DFT results

HISS run on O vacancy near the amorphous Al2O3/amorphous SiO2 interface, at a depth of 0.5 Å in amorphous Al2O3 from interface 2, 3-fold coordinated by Al (remark: one site in one model; a metastable level in HSE06; includes a wider rearrangement of the stack; not converged with the cell's size; the same calculation in HSE06 missed its lab check) finished: Et − Ev (+1/0), a-Al2O3 = 3.65 eV